Calculated properties

TiN (100), bare, reaction C5HF6O2* + H2 → Hhfac + H* at a full inhibitor layer of hexafluoroacetylacetone (enol) (bound by Hhfac → C5HO2F6* + ½ H2; 2.8 per nm²), supercell area of 1.78 nm² by rev-vdW-DF2//r2SCAN+rVV10 (remark: r2SCAN+rVV10 missed its lab check on layers' densities and losses; a higher saddle may lie on the way; an unconfirmed saddle; its electronic state is in doubt) -> activation barrier (from the adsorbed state) 1.58 eV, transition-state energy (relative to the separated reactants) 1.41 eV
bare W(110), reaction [C2H6N]* + MoO2Br2 → Br* + [C2H6N]MoO2Br* at a full inhibitor layer of bis(dimethylamino)dimethylsilane (bound by SiMe2(NMe2)2 → SiC4H12N* + C2H6N*; 1.3 per nm²), 1.48 nm² cell, gas at 10 Pa by transition-state theory on optB88-vdW//r2SCAN+rVV10 (remark: not checked against measurements; with estimated vibrations) -> log10 of the reverse rate constant in s⁻¹ (400 °C) 6.9, log10 of the reaction probability per collision (400 °C) 0.0
bare noncrystalline HfO2, tetrakis(dimethylamido)hafnium adsorbed on a full inhibitor layer of aniline (bound by aniline → C6H6N* + H*; 1.7 per nm²), 1.19 nm² slab cell, gas phase at 10 Pa by transition-state theory on ωB97M-V//r2SCAN+rVV10 (remark: not checked against measurements; one patch of a glass that a learned potential made; with estimated vibrations) -> log10 of the equilibrium fractional coverage by the intact molecule, ignoring reactions (250 °C) -1.1
amorphous SiO2 surface bearing 4.1 OH groups per nm², reaction CCTBA → Co2(CO)5(C6H10)* + CO (CCTBA = dicobalt hexacarbonyl tert-butylacetylene), 1.45 nm² slab cell, gas phase at 10 Pa by transition-state theory on r2SCAN+rVV10 (remark: this method missed its lab check on sticking probabilities; an approximate top, which may be no true saddle; an unconfirmed saddle; one patch of a glass that a learned potential made; the saddle may be that of another motion; the slab has a lower form; with estimated vibrations) -> log10 of the rate constant of the reaction from the adsorbed state in s⁻¹ (250 °C) -1.9, log10 of the reverse rate constant in s⁻¹ (250 °C) 9.4, log10 of the reaction probability per collision (250 °C) -11.8
bare Ru(0001), reaction [C5H14NSi]* + HfCp2Me2 → Me* + [C5H14NSi]Hf(C5H5)2Me* (HfCp2Me2 = bis(cyclopentadienyl)dimethylhafnium) at a full inhibitor layer of (dimethylamino)trimethylsilane (bound by SiMe3(NMe2) → SiC5H14N* + ½ H2; 1.9 per nm²), less one molecule per cell,, 1.57 nm² cell by r2SCAN+rVV10 (remark: not checked against measurements; from a constrained structure, not a true saddle) -> transition-state energy (relative to the separated reactants) 1.07 eV, activation barrier (from the adsorbed state) 2.70 eV
bare Cu(111), (benzene)(1,3-cyclohexadiene)ruthenium adsorbed on a full inhibitor layer of aniline (bound by aniline → C6H6N* + ½ H2; 5.4 per nm²), 1.48 nm² cell by r2SCAN+rVV10 (remark: not checked against measurements) -> molecular adsorption energy (negative if bound) -0.48 eV
clean (0001) surface of cobalt, MoCl5 adsorbed on a full inhibitor layer of butanal (bound by butanal → C4H7O* + ½ H2; 6.1 per nm²), less one molecule per cell,, supercell area of 1.47 nm² by rev-vdW-DF2//r2SCAN+rVV10 (remark: not checked against measurements; it binds more strongly between the inhibitors; the adsorbed precursor is ionized, so this holds only at about one per cell; the inhibitors move aside, over an unknown barrier; the reference layer relaxed to a lower form) -> molecular adsorption energy (negative if bound) -1.07 eV
ZnO(0001) (wurtzite, hydroxylated, bridging OH 5.6/nm²), reaction HfCl4 → HfCl3* + Cl* at a full inhibitor layer of butanethiol (bound by BuSH + OH* → C4H9S* + H2O; 5.5 per nm²), supercell area of 1.44 nm² by optB88-vdW//r2SCAN+rVV10 (remark: not checked against measurements; in the adsorbed product the ligand only bridges to the surface; other bonds change too; the polar slab has an unscreened field) -> reaction energy (from the separated reactants to the adsorbed products) 1.79 eV
amorphous Al2O3 surface bearing 7.2 OH groups per nm², MoO2Cl2 adsorbed on a full inhibitor layer of octylphosphonic acid (bound by OctPO3H2 → OctPO3H2*; 4.5 per nm²), less one molecule per cell,, 1.11 nm² slab cell, gas phase at 10 Pa by transition-state theory on optB88-vdW//r2SCAN+rVV10 (remark: not checked against measurements; one patch of a glass that a learned potential made; the reference layer relaxed to a lower form; the slab has a lower form; with estimated vibrations) -> log10 of the equilibrium fractional coverage by the intact molecule, ignoring reactions (400 °C) -6.9
Si0.5Ge0.5(100) with Si-OH and Ge-H on every dimer, zigzagging between the two sides of the row, reaction MoO2Cl2 → MoO2Cl* + Cl* (opening one of the surface's Si-Ge bonds), supercell area of 1.22 nm² by rev-vdW-DF2//r2SCAN+rVV10 (remark: r2SCAN+rVV10 missed its lab check on barriers; one random arrangement of the alloy; other bonds change too) -> transition-state energy (relative to the separated reactants) -0.08 eV, largest barrier from a minimum on the path itself 1.10 eV
OH-terminated hexagonal La2O3(0001) at a coverage of 10.0 OH nm⁻², reaction Ru(tmm)(CO)3 → Ru(tmm)(CO)2* + CO (Ru(tmm)(CO)3 = tricarbonyl(trimethylenemethane)ruthenium), 1.20 nm² slab cell, gas phase at 10 Pa by transition-state theory on optB88-vdW//r2SCAN+rVV10 (remark: r2SCAN+rVV10 missed its lab check on sticking probabilities; a lower path may exist; includes a rearrangement of the surface; other bonds change too; the slab has a lower form; the surface has many forms, and lower ones may exist; with estimated vibrations) -> log10 of the rate constant of the reaction from the adsorbed state in s⁻¹ (250 °C) -1.8
amorphous Si3N4 with 4.3 NH2 and 4.3 NH per nm², HfCl4 adsorbed on a full inhibitor layer of pinacolborane (bound by HBpin + H* → BC6H12O2* + H2; 1.7 per nm²), 1.16 nm² cell by HSE06-D3(BJ)//r2SCAN+rVV10 (remark: not checked against measurements; one patch of a glass that a learned potential made; the slab has a lower form) -> molecular adsorption energy (negative if bound) -1.88 eV
clean (110) surface of molybdenum, MoO2Cl2 adsorbed on a full inhibitor layer of benzoic acid (bound by PhCOOH → C7H5O2* + ½ H2; 2.0 per nm²), less one molecule per cell,, supercell area of 1.54 nm² by transition-state theory on optB88-vdW//r2SCAN+rVV10 (remark: not checked against measurements; with estimated vibrations) -> Arrhenius activation energy of molecular desorption (400 °C) 4.98 eV, log10 of the rate constant of molecular desorption in s⁻¹ (250 °C) -29.8, log10 of the rate constant of molecular desorption in s⁻¹ (400 °C) -19.1, log10 of the rate constant of molecular desorption in s⁻¹ (550 °C) -12.3
uncovered cubic TaN(100) in a distorted form, reaction pyridine → C5H4N* + H* (by C-H scission, on the surface's metal atoms), supercell area of 1.54 nm² by RPBE//r2SCAN+rVV10 (remark: not checked against measurements; a structure isn't fully relaxed; its electronic state is in doubt; the ideal slab's distortion is peculiar to this cell) -> reaction energy (from the separated reactants to the adsorbed products, with the surface annealed) -1.25 eV
clean C54-TiSi2(001), reaction C4H9S* → C4H9* + S* at a full inhibitor layer of butanethiol (bound by BuSH → C4H9S* + H*; 5.1 per nm²), supercell area of 1.57 nm² by r2SCAN+rVV10 (remark: the slab has a lower form) -> Bader charge of the reacting Ti atom at the transition state 1.36 e, Bader charge of the reacting C atom at the transition state -0.07 e, Bader charge of the reacting S atom at the transition state -1.10 e
disordered RuO2 layer on Ru(0001), with 3.8 OH per nm² (a model of ruthenium's native oxide), reaction O-[C3H9Si]* + Ru(EtCp)2 → O-Ru(EtCp)* + [C3H9Si]EtCp (Ru(EtCp)2 = bis(ethylcyclopentadienyl)ruthenium) at a full inhibitor layer of (dimethylamino)trimethylsilane (bound by SiMe3(NMe2) + H* → SiC3H9* + C2H7N; 2.5 per nm²), 1.57 nm² cell, gas at 10 Pa by transition-state theory on optB88-vdW//r2SCAN+rVV10 (remark: not checked against measurements; from a constrained structure, not a true saddle; its electronic state is in doubt; one patch of a glass that a learned potential made; the final products' energy is unknown; with estimated vibrations) -> log10 of the net rate per site in s⁻¹, ignoring competing reactions (150 °C) -42.0, log10 of the net rate per site in s⁻¹, ignoring competing reactions (250 °C) -34.2, log10 of the net rate per site in s⁻¹, ignoring competing reactions (350 °C) -28.8